DFT results

orthorhombic TiRu$_{2}$PtAl$_{2}$ (space group Cmmm) / r2SCAN / energy of formation: -1.0 eV per atom
tetragonal Zr$_{3}$V$_{3}$C$_{5}$N (space group P4/mmm) / MACE-MPA-0 (machine-learned potential) / bulk modulus: 236 GPa